First-principles data

According to r²SCAN+rVV10, a neutral Sn vacancy in MgSnSb2 in R3m (28-atom cell) has a density of states within about 0.4 eV of the Fermi level of 0.207 states/eV per atom.
At the DFT-r2SCAN level, a neutral O vacancy (site 2 of 3) in BaSrTa2O6 in P4/mmm (30-atom cell) shows a density of states within about 0.4 eV of the Fermi level of 0.293 states/eV per atom.
According to DFT-PBE, a neutral V_Nb center in NbMoB4 in No. 191 (24 atoms/cell) has a density of states within about 0.4 eV of the Fermi level of 0.357 states/eV per atom.
According to DFT-r2SCAN, CsCl-type RuSi in No. 221 has a density of states within about 0.4 eV of the Fermi level of 0.129 states/eV per atom.
According to DFT (LDA), Sb substituting for Te (site 1 of 5) in ScGe2InTe5 in P3m1 (5% Sb) (remark: doubtful: the average over energy may be far from the value at the Fermi level itself, and can even change the other way) has a density of states within about 0.4 eV of the Fermi level of 0.371 states/eV per atom.
At the rev-vdW-DF2 level, an As_P center in LiFeP in No. 129 (1/8 substitution) (remark: doubtful) shows a density of states within about 0.4 eV of the Fermi level of 0.497 states/eV per atom.
According to DFT-PBE, a neutral Zr vacancy (site 2 of 4) in Hf4Zr4C3N5 in P1 (32-atom cell) has a density of states within about 0.4 eV of the Fermi level of 0.203 states/eV per atom.
At the DFT-r2SCAN level, a Bi_Si center (next to 4 Mo, 2 Si and 4 W) in W2Mo3Si3 in No. 72 (Bi doping level: 16.7%) shows a density of states within about 0.4 eV of the Fermi level of 0.608 states/eV per atom.
At the AM05 level, a Ti_Zr center in C15 ZrV2 (Ti doping level: 25%) shows a density of states within about 0.4 eV of the Fermi level of 1.720 states/eV per atom.
At the DFT-PBEsol level, MoB(110) in No. 141 (film thickness 6.6 Å) shows a density of states within about 0.4 eV of the Fermi level of 0.504 states/eV per atom.
At the optB88-vdW level, Ta substituting for Nb in NbMoSe2Te2 in P-6m2 (1 in 4) (remark: doubtful) shows a density of states within about 0.4 eV of the Fermi level of 0.445 states/eV per atom.
At the DFT-PBE level, a Lu_Y center in MgY2Ge2 in No. 127 (1/12 substitution) shows a density of states within about 0.4 eV of the Fermi level of 0.318 states/eV per atom.